First-principles data

| crystal | system | theory | remark | result |
|---|---|---|---|---|
| amorphous SiO2 with an OH coverage of 4.1 nm⁻² | etch step (*O)3Si(OH) + HF(g) + NH3(g) → (*O)2SiF(OH) + *OH + NH3(g) (HF breaking the Si-O back bond, with NH3 as the proton's relay), at a site where one Si atom starts bonded to O at 1.60, O at 1.63, O at 1.64, O at 1.64 Å, 1.45 nm² cell | HSE06-D3(BJ)//r²SCAN+rVV10 | not checked against measurements; a proton is already shared or passed in the adsorbed state; one patch of a glass that a learned potential made; one site of one small amorphous model; the surface is metastable, as it has a lower form | total co-adsorption energy of the two molecules in the initial state, negative for binding -1.76 eV |
| hydrogen-terminated germanium (110) with one Ge-H bond per top-layer atom | etch step (*Ge)(*GeH)2GeF + HF(g) + HF(g) → (*GeH)2GeF2 + *GeH + HF(g) (HF breaking the Ge-Ge back bond, with a second HF as the proton's relay), 1.36 nm² cell | r²SCAN+rVV10 | not checked against measurements | energy change on co-adsorbing the two unreacted molecules (negative means bound) -0.93 eV; E(separated products) − E(separated reactants) -0.05 eV; energy of reaction from infinitely separated reactants to surface-bound products prior to desorption -0.45 eV; desorption energy E_des of the volatile product 0.40 eV |
| amorphous Si3N4 with surface concentrations [F] = 4.3 nm⁻² and [NH] = 4.3 nm⁻² | etch step (*N)2(*NH)SiF + HF(g) + HF(g) → (*N)(*NH)SiF2 + *NH + HF(g) (HF breaking the Si-N back bond (to *N), with a second HF as the proton's relay), at the Si that starts bonded to F at 1.59, N at 1.69, N at 1.80 and N at 1.84 Å, whose 1.80 Å bond breaks, 1.16 nm² cell | rev-vdW-DF2//r²SCAN+rVV10 | not checked against measurements; one patch of a glass that a learned potential made; one site of one small amorphous model; the surface is metastable, as it has a lower form | energy change on co-adsorbing the two unreacted molecules (negative means bound) -1.09 eV; reaction energy ΔE at the most favourable site found (isolated reactants to isolated products) -1.93 eV |